{"formula": "Y-substituted polar orthorhombic Hf0.25Zr0.75O2 with Y on 6.25% of cation sites and 1.56% of the O sites vacant to compensate it", "case": "stress-free, one quasi-random Zr23Hf7Y2O63 cell", "xc": "PBEsol", "a lattice parameter [angstrom]": 5.260, "unit-cell parameter b [angstrom]": 5.058, "cell parameter c [angstrom]": 5.091}
{"formula": "non-crystalline In-Ga oxide of metal composition In:Ga = 1:2", "case": "Ga atom (neighbours O at 1.89, 1.96, 2.00 and 2.01 Å; H at 1.63 Å; nearest metal Ga at 2.96 Å; 1.63 Å from the defect) at interstitial H (charge -1; as H on metal; nearest metals Ga at 1.6 Å, Ga at 1.8 Å, Ga at 2.9 Å, Ga at 3.1 Å and In at 3.2 Å)", "xc": "HSE06 on r2SCAN geometries", "remark": "such values missed their lab check; a learned potential made the glass; usually not the lowest form at this charge; includes a lasting rearrangement of the glass; the sign means little, as η is near 1", "C_Q (e²qQ/h) of ⁷¹Ga [MHz]": -11.7, "electric-field-gradient (EFG) asymmetry η": 0.93}
{"formula": "tetragonal P42/nmc Hf0.5Zr0.5O2 co-doped with Al on 6.25% of cation sites and H on 3.12% of anion sites", "case": "stress-free, one quasi-random Hf15Zr15Al2O62H2 cell", "xc": "r2SCAN+rVV10", "remark": "this method missed its lab check; the tetragonal cell is distorted, and is tetragonal only on average; the cell is held, and may deform if free; linear only in small fields; functionals disagree widely", "mean static relative permittivity at constant strain": 42.9, "smallest principal value of ε_r^S (static)": 17.7, "ε_2^S (static, ε_1^S ≤ ε_2^S ≤ ε_3^S, principal values)": 33.3, "largest principal static dielectric constant at fixed strain": 77.8}
{"formula": "the reaction Rh(hfac)(CO)2* → Rh(CO)2* + hfac* on Rh(211) precovered with 1.1 hfac per nm²", "case": "1.78 nm² cell, hfac: hexafluoroacetylacetonate", "xc": "rev-vdW-DF2", "remark": "this method missed its lab check on clean surfaces' barriers; DFT didn't follow the whole path; it binds differently on the clean surface; the clean surface's value is doubtful", "coverage-induced shift of the transition-state energy from its clean-surface value, both relative to the gas phase [eV]": 1.61}
{"formula": "VSi2", "sg": "P6222", "case": "B-vacancy pair (B_i–v_V), in a hole beside the vacant site", "xc": "RPBE + defect scattering theory", "remark": "not checked against measurements; only the initial slope, as a whole at.% may add far less", "direction-averaged residual resistivity per atomic percent in the dilute limit [μΩ cm per at.%]": 81.9}
{"formula": "metal-ferroelectric-metal stack of (001)-oriented P4mm PbTiO3 and Au(001) electrodes at zero bias", "case": "16 cation planes thick, ending in TiO2 below and PbO above, fcc Au strained to fit the film, abrupt single-domain model, polarized toward the top interface, reached by spontaneous reversal from the opposite polarity", "xc": "TASK on r2SCAN+rVV10 geometries", "remark": "not checked against measurements; the electrode is strained by up to 5.7%", "out-of-plane electric field in the film (negative when opposite to the polarization) [MV/cm]": -3.1}
{"formula": "1T-HfS2", "sg": "P-3m1", "case": "interstitial Pd", "xc": "HSE06", "remark": "a lower state may be missing; a further charge may be stable; this method missed its lab check", "highest stable charge state [e]": 2, "lowest stable defect charge state [e]": 0.00}
{"formula": "a Si vacancy near the interface of nitrided SiO2 on the polar faces of 4H-SiC", "case": "5.8 Å into the 4H-SiC from interface 1, the Si face, (0001), of 4H-SiC against nitrided SiO2, at a site bonded to 4 C", "xc": "r2SCAN", "remark": "one site in one model; the same calculation in HSE06 missed its lab check", "E(-1/-2) − E_V in terms of the 4H-SiC valence band edge [eV]": 1.96}
{"formula": "(CH3)3SiN(CH3)2 adsorbed on clean TaC(100)", "case": "coverage 0.78 per nm², intact", "xc": "r2SCAN+rVV10", "Bader charge on the adsorbate (net, positive for electron loss) [e]": -0.05, "ΔΦ_ads [eV]": -0.88}
{"formula": "near-interfacial V_O defect containing 2 added H atoms, m-HfO2(001) on a-SiO2", "case": "0.7 Å into the monoclinic HfO2 from interface 1", "xc": "r2SCAN", "remark": "one site in one model; shallow levels aren't counted; the passivant doesn't stay bonded at the defect; a nearby site is lower; a lower state of another sort isn't counted; its depth differs with its charge", "favoured charge state with the Fermi level at the valence band edge of monoclinic HfO2 [e]": 4, "stable charge state at E_F = E_CBM of monoclinic HfO2 [e]": 0.00}
{"formula": "amorphous Ga-Zn oxide (Ga:Zn = 2:1)", "case": "Ga atom (bonded to 4 O; 3.57 Å from the defect) at an O vacancy (charge +2; the missing O was bonded to 2 Ga and 1 Zn; nearest metals Ga at 1.9 Å, Ga at 2.2 Å, Zn at 2.5 Å, Ga at 3.4 Å and Ga at 3.5 Å)", "xc": "r2SCAN", "remark": "such values missed their lab check; a learned potential made the glass; the sign means little, as η is near 1", "C_Q (e²qQ/h) of ⁷¹Ga [MHz]": -8.2, "electric-field-gradient (EFG) asymmetry η": 0.92}
{"formula": "4H-SiC", "sg": "P63mc", "case": "Be on Si's site next to Cl on C's site, in its lowest form at each charge", "xc": "HSE06", "remark": "not checked against measurements", "change in defect formation energy at -1.5% volumetric strain under hydrostatic deformation, charge state 0 [meV]": 175, "change in defect formation energy at +1.5% volumetric strain under hydrostatic deformation, charge state 0 [meV]": -177, "formation energy at -2% (001) biaxial strain relative to the unstrained crystal, q = 0 [meV]": 408, "formation energy at +2% (001) biaxial strain relative to the unstrained crystal, q = 0 [meV]": -477, "formation energy at -1% strain under [100] uniaxial stress relative to the unstrained crystal, charge state 0, energetically most favourable orientation [meV]": 69, "formation energy at +1% strain under [100] uniaxial stress relative to the unstrained crystal, charge state 0, energetically most favourable orientation [meV]": -104}